Si6GeC3Sn2 (P1) | PBE (remark: doubtful: it includes the strain energy of another functional's geometry) | energy of mixing from Si3Ge2Sn and Si3C2Sn in the Cm structure 67.34 meV/atom